hexagonal Sb2Te in P-3m1 | HSE06+D3(BJ) (remark: doubtful) | density of states within about 0.4 eV of the Fermi level: 0.134 states/eV per atom
Hf2Ta5C7 in R-3m, W substituting for Ta (site 1 of 3), 5% W | GGA-PBEsol | density of states within about 0.4 eV of the Fermi level: 0.283 states/eV per atom
inverse Heusler AlCoFe2 | SOGGA | density of states within about 0.4 eV of the Fermi level: 0.829 states/eV per atom | largest spin moment on one atom: 2.481 μB
InAlOs2O8 in P-1, No. 2 | SCAN | density of states within about 0.4 eV of the Fermi level: 0.241 states/eV per atom | spin polarisation near the Fermi level: -0.41 % | largest spin moment on one atom: 0.936 μB
GaPdRhTi in I-4m2, No. 119, Sn(Ga) defect, substitution level 1/8 | r²SCAN | density of states within about 0.4 eV of the Fermi level: 0.576 states/eV per atom
Sn3Ge4C in P3m1, No. 156 | optB88-vdW | density of states within about 0.4 eV of the Fermi level: 0.159 states/eV per atom
Ga4CoRu2Sc in R-3m, No. 166 | GGA-PBEsol | density of states within about 0.4 eV of the Fermi level: 0.423 states/eV per atom
Hg2Ba in Imma, No. 74, Au(Hg) defect, substitution level 1/16 | MS1 | density of states within about 0.4 eV of the Fermi level: 0.688 states/eV per atom